First-principles data

alpha-Al2O3 (space group R-3c), Mg on Al's site next to Y on Al's site, charge +2, spin 3/2, about C1 symmetry, nucleus: O with 3 Al at 1.89 to 2.14 Å, with the most spin
functional: r2SCAN on HSE06 geometries
quadrupole coupling eQVzz/h of ¹⁷O: -9.96 MHz
net spin on the atom (in its Voronoi cell): 0.633 electrons

an O vacancy near the interface of amorphous Al2O3 on β-Ga2O3(-201), 3.7 Å into the amorphous Al2O3 from interface 1, at a site bonded to 3 Al
functional: TASK
remark: one site in one model; a lower structure may be missing; the same calculation in HSE06 missed its lab check
transition level above valence band of β-Ga2O3 (+2/0): 3.73 eV

SiH3SiHSiH3 adsorbate on the NiSi(111) slab with mixed Ni–Si termination and a pre-existing Cl adlayer of 6.9 atoms/nm², 1.16 nm² of surface per periodic cell
functional: r2SCAN+rVV10//rev-vdW-DF2
remark: the same calculation in rev-vdW-DF2 missed its lab check on clean surfaces
formation energy (against SiH4(g) and H2(g)): -0.56 eV
change in adsorption energy from the clean surface (positive if weaker): 0.67 eV

2H-MoTe2 (space group No. 194), calcium substituting for molybdenum
functional: HSE06
remark: a charge may not be stable; a lower state may be missing
transition level above valence band (-2/-3): 1.19 eV
transition level below conduction band (-2/-3): 0.02 eV

first intermediate in the aqueous cleavage of the Si-Si bond of Si(OH)F-Si on an edge of a ten-atom cage cut from silicon and capped with H, as on a (100) face (a cluster model of silicon) by NH2O⁻, 3 further explicit waters, etchant at 1 mol/L, associative path; at this point: adduct
functional: B3LYP-D4/C-PCM
Si-Si distance (bond to the leaving group): 2.370 Å

BPSG with an atomic ratio B:P:Si = 3:2:14 (modeled as Si28B6P4O75), one Cl2 molecule, at one cell's bottleneck, in a ring of 8 Si, 1 B, 2 P and 11 O atoms, centred 1.82 Å from the nearest atom of the undisturbed glass, closest contact Cl to O 2.68 Å, at the transition state
functional: r2SCAN+rVV10
remark: the glass is a bond-switching model
harmonic wavenumber of the guest with the glass held still (highest mode): 570 cm-1
harmonic wavenumber of the guest with the glass held still (2nd highest mode): 210 cm-1
harmonic wavenumber of the guest with the glass held still (3rd highest mode): 150 cm-1
harmonic wavenumber of the guest with the glass held still (4th highest mode): 120 cm-1
harmonic wavenumber of the guest with the glass held still (5th highest mode): 80 cm-1

HF on ZrSi2(021) (axes c < a < b), Si termination
functional: detailed balance with unit sticking on r2SCAN+rVV10//rev-vdW-DF2
remark: the same calculation in rev-vdW-DF2 missed its lab check on binding energies
log10 of the desorption rate constant in s⁻¹ (200 °C): 9.6
log10 of the desorption rate constant in s⁻¹ (300 °C): 10.6
log10 of the desorption rate constant in s⁻¹ (400 °C): 11.2

H2PO4⁻-induced Si–O bond scission in Si(CH3)2(OH)–OSi(OH)3 (low-k OSG cluster model) in aqueous solution, 3 extra explicit H2O, [etchant] = 1 M, associative pathway
functional: ωB97M-V/SMD//B3LYP-D4
remark: this method missed its lab check; a lower path may exist
gas-phase electronic part of the Gibbs energy barrier at 25 °C: 142.4 kJ/mol
continuum solvation part of the Gibbs energy barrier at 25 °C: -37.3 kJ/mol
zero-point part of the Gibbs energy barrier at 25 °C: -5.5 kJ/mol
thermal enthalpy part of the Gibbs energy barrier at 25 °C: -2.3 kJ/mol
entropic (-TΔS) part of the Gibbs energy barrier at 25 °C: 5.7 kJ/mol

otherwise H-terminated Ge(001)-2×1, band of the wag of H bonded to B and Ge (mixed with the rock of BH2 bonded to two Ge; twist of BH2 bonded to two Ge; one mode per cell) at the reacting site after the step B2H6(g) → BH3* + BH3(g) (at the two atoms of one dimer (bare Ge and bare Ge)), cell covering 2.6 square nanometres
functional: r2SCAN+rVV10
remark: not checked against measurements; the product may have lower forms
infrared intensity (per cell, field normal to the surface): 0.0 km/mol

MFM capacitor at V = 0 (film: Pca21 HfO2 (001), both electrodes: W (110)), 8 cation planes thick, bcc W strained to fit the film, abrupt single-domain model, polarization counted from cubic fluorite, with 1/2 H added for each outermost cation at its top interface
functional: r2SCAN+rVV10
remark: not checked against measurements; such voltages were far off in lab checks, mostly with the wrong sign
built-in voltage (top electron barrier minus bottom, at zero displacement field): 0.01 V

fluorine-passivated β-Ga2O3(010) with 11.6 fluorine atoms per nm², ligand transfer F* + Ga(NMe2)3 → NMe2* + GaF(NMe2)2, which hands NMe2 to a top Ga atom (originally bonded to 3 F and 2 O), simulation cell with a 1.37 nm² cross-section parallel to the surface
functional: HSE06-D3(BJ)//r2SCAN+rVV10
remark: not checked against measurements; the surface is metastable, as it has a lower form
adsorption energy before reaction (negative if bound): -3.70 eV
reaction energy (from the separated reactants to the separated products): -1.25 eV
reaction energy (from the separated reactants to the adsorbed products, before desorption): -3.58 eV
desorption energy of the gaseous product: 2.33 eV

α-cristobalite SiO2(101) with a single-silanol density of 4.9 nm⁻², band of the Si-O stretch of OH bonded to Hf and Si (one mode per cell) at the reacting site after the step O-SiMe3* + HfCl4 → O-HfCl3* + SiMe3Cl (earlier: SiMe3(NMe2) binds at O-H and loses NMe2 as HNMe2), cell covering 1.6 square nanometres
functional: GGA-PBEsol
remark: not checked against measurements; the product may have lower forms; less sure, as it couples to atoms that were held; rough, from few k-points
infrared intensity (per cell, summed over both in-plane directions): 440 km/mol

monoclinic HfO2, lutetium substituting for hafnium complexed with tungsten substituting for hafnium, global-minimum configuration found for each charge state
functional: r²SCAN
remark: not checked against measurements
relaxation volume (charge 0): 0.4 Å³

H interstitial in amorphous In-Hf-O (In:Hf = 5:1), 155-atom supercell, sample 3, EF at the CBM, referenced to ½H2
functional: HSE06 (relaxed in HSE06)
remark: a learned potential made the glass; the activation energy is too high, to judge by measurements on In-Ga-Zn oxides
lowest formation energy plus long-range migration barrier (charge +1): 0.34 eV

diamond cubic Si (space group Fd-3m), Ge on Si's site next to interstitial Fe, net spin 3 μB at charge +1 and 2 μB at charge 0
functional: r²SCAN
remark: the pair isn't bound at some charges; such values missed their lab check
emission width at 0 K (electron capture at charge +1): 0.10 eV

cleavage of chlorine from surface-bound Al(CH3)2Cl2, with Al(CH3)2Cl and Cl both staying adsorbed, on Ni2Al3(10-11) terminated by aluminum
functional: optB88-vdW//rev-vdW-DF2
remark: the same calculation in rev-vdW-DF2 missed its lab check
activation barrier from the adsorbed reactant: 0.16 eV

near-interfacial N_Si defect with H incorporated in Si3N4-on-Si(001), 2.1 Å from interface 1 on the Si side
functional: HSE06
remark: one site in one model; includes a wider rearrangement of the stack; not checked against measurements
binding energy (positive if bound) relative to interstitial H 8.5 Å into the Si (Fermi level at the VBM of Si): 1.41 eV
binding energy (positive if bound) relative to interstitial H 8.5 Å into the Si (Fermi level at mid-gap of Si): 2.53 eV
binding energy (positive if bound) relative to interstitial H 8.5 Å into the Si (Fermi level at the CBM of Si): 2.36 eV

surface reaction SiClN(CH3)2* → SiN(CH3)2* + Cl* on the Si-terminated MnP-type RhSi(011) surface (axes b < a < c)
functional: r2SCAN+rVV10//rev-vdW-DF2
remark: the same calculation in rev-vdW-DF2 missed its lab check
activation barrier from the adsorbed reactant: 0.74 eV

reaction Rh(hfac)(CO)2(g) + 7/4 O3(g) → Rh(s) + 5/4 CF4(g) + 23/4 CO(g) + 7/4 O2(g) + HF(g), hfac: hexafluoroacetylacetonate
functional: rev-vdW-DF2
remark: this method missed its lab check, putting depositions too far uphill
electronic reaction energy: -1.67 eV
reaction free energy with each gas at 1 bar (200 °C): -7.21 eV
reaction free energy with each gas at 1 bar (300 °C): -8.28 eV
reaction free energy with each gas at 1 bar (400 °C): -9.32 eV

3C-SiC (space group F-43m), N on C's site next to a vacancy of C, 3C polytype, charge -1, Cs symmetry, atom: the defect's N, with 3 Si as neighbours
functional: PBEsol at r2SCAN's lattice
single-atom (Einstein) wavenumber (stiffest axis, with all other atoms held): 694 cm-1

cyclo[CH2CHCHCHCHCH](ad) → C6H6(ad) + H(ad) on iridium (100)
functional: optB88-vdW//rev-vdW-DF2
remark: not checked against measurements
reaction energy (each species adsorbed separately): -0.61 eV

AlNb3 (space group No. 223), free-standing (111) nanofilm (thickness 1.09 nm), 15 atomic planes, top and bottom surfaces terminated by aluminum
functional: r²SCAN
relaxed interlayer spacing (layers 1 and 2 from the top): 0.653 Å
relaxed interlayer spacing (layers 2 and 3 from the top): 0.767 Å
relaxed interlayer spacing (layers 3 and 4 from the top): 0.572 Å

MgO (space group Fm-3m), Au on Mg's site, charge +2, spin 1/2, about D4h symmetry
functional: HSE06
net spin on all the Au atoms: 0.38 electrons
net spin on all the Mg atoms: 0.01 electrons
net spin on all the O atoms: 0.61 electrons

NTa2 (space group No. 162), zinc diffusion via vacancies, substituting for Ta, as a complex with a vacant Ta site
functional: r²SCAN
remark: not checked against measurements
solute-vacancy binding energy (positive if they attract): 0.20 eV